First-principles data

Cu₃TaTe₂S₂ (Cmm2, #35) | HSE | theoretical minimum vertical gap between the valence and conduction bands 2.46 eV | theoretical fundamental gap including spin–orbit effects 1.86 eV | theoretical direct band gap with SOC 2.45 eV